Formula & Symmetry & Theory & Hyperbolic bandwidth [eV] & Average interband ε₂ between 800 and 2500 nm \\
\hline
La$_2$AuSn$_3$ & Fmmm & DFT-r2SCAN & 0.00 & 30 \\
Y$_2$RhZn$_6$ & P$\bar{3}$m1 & DFT-r2SCAN & 0.00 & 42 \\
BaAgZnGa$_2$ & I$\bar{4}$m2 & DFT-r2SCAN & 0.00 & 31 \\
La$_4$Au$_2$N & Cmce & DFT-r2SCAN & 0.00 & 29 \\
ScZr$_2$ & C2/c & DFT-r2SCAN & 0.00 & 41 \\
SrIr$_2$Ga$_5$ & Immm & DFT-r2SCAN & 0.00 & 34 \\
BaAuZn$_{11}$ & C2/m & DFT-r2SCAN & 0.00 & 57 \\
La$_2$Pd$_3$PtGa$_4$ & P$\bar{4}$m2 & DFT-r2SCAN & 0.00 & 41 \\
La$_6$AsP$_3$S$_2$ & C2/m & r2SCAN+rVV10 & 0.00 & 0.60 \\
Pd$_2$GaAl$_8$ & C2/m & DFT-r2SCAN & 0.00 & 61 \\
SrRuIn4 & Cmcm & DFT-r2SCAN & 0.00 & 44 \\
Nb$_3$NiC & Cmcm & DFT-r2SCAN & 0.00 & 46 \\
La$_2$RuCu$_2$ & C2/m & DFT-r2SCAN & 0.00 & 35 \\
Sc$_2$MgPt$_3$ & P4/mmm & DFT-r2SCAN & 0.00 & 18 \\
Pt$_3$ZnAl$_2$ & P4/mmm & DFT-r2SCAN & 0.00 & 16 \\
RhPd$_2$Sn$_4$ & C2/m & DFT-r2SCAN & 0.00 & 42 \\
ordered Mg$_{0.5}$Zn$_{0.5}$Ga$_2$ & Pmmm & DFT-r2SCAN & 0.00 & 68 \\
SrRh$_2$InSn & P4/nmm & DFT-r2SCAN & 0.00 & 40 \\
ordered SrIn$_{0.5}$Al$_{0.5}$ & P4/mmm & DFT-r2SCAN & 0.00 & 15 \\
CaNi$_3$PtB & P6/mmm & DFT-r2SCAN & 0.00 & 39 \\
Ba$_2$Pd$_4$Sn$_3$ & Cmce & DFT-r2SCAN & 0.00 & 36 \\
BaPdGaSn & R3m & DFT-r2SCAN & 0.00 & 19 \\
Mg$_8$AgAu$_2$ & C2/m & DFT-r2SCAN & 0.00 & 58 \\
Sr2MgCu3Ga4 & P-4m2 & DFT-r2SCAN & 0.00 & 32 \\